formula; space group; system; functional; remark; log10 of the diffusivity in m²/s (100 °C); log10 of the diffusivity in m²/s (400 °C); log10 of the diffusivity in m²/s (800 °C); activation energy of diffusion (Arrhenius slope at 400 °C) [eV]; log10 of the diffusion prefactor D0 in m²/s (400 °C)
tantalum hemicarbide; P-3m1; interstitial B diffusion, slowest axis ∥ [001]; RPBE + harmonic transition-state theory on rescaled r2SCAN geometries and vibrations; "not checked against measurements; one saddle of the network is mostly a move of host atoms, with an assumed prefactor; a lower path may have been missed"; -54.6; -33.0; -23.1; 3.57; -6.3